Computed values

orthorhombic CuInS3Sn (No. 40) / HSE06 hybrid DFT / median of the optical transition energies: 4.495 eV
tetragonal BiI2LaO2 (No. 99) / sX-LDA / median of the optical transition energies: 5.984 eV
Sn2Ge2STe3 (Cm) / HSE06 hybrid DFT (remark: doubtful: the result may have an error that comes from the set-up or the analysis) / median of the optical transition energies: 1.719 eV
triclinic ordered Sr0.5Ca0.5Mg2Al2N4 (No. 1) / DD-RSH-CAM / median of the optical transition energies: 8.783 eV
tetragonal ordered PbSe0.5Te0.5 (No. 141) / GGA-PBEsol / median of the optical transition energies: 1.983 eV
tetragonal ordered Sc0.375Ga0.625N (No. 119) / HSE06 hybrid DFT / median of the optical transition energies: 7.783 eV / ScN–GaN mixing energy (F-43m endmembers as reference): 82.75 meV/atom
rhombohedral S3SbSi (No. 148) / rev-vdW-DF2 / median of the optical transition energies: 3.629 eV
WTeO6 (R-3) / SCAN / median of the optical transition energies: 5.559 eV
monoclinic BeCdMg4S3Te3 (No. 8) / r2SCAN50 / median of the optical transition energies: 8.950 eV
tetragonal Ag3PSe4 (No. 121) / rMGGAC / median of the optical transition energies: 4.959 eV
orthorhombic O2Si (No. 72) / TASK / median of the optical transition energies: 16.83 eV
Ca2Pb4Se3S3 (Pmmm) / HSE06 hybrid DFT / median of the optical transition energies: 4.380 eV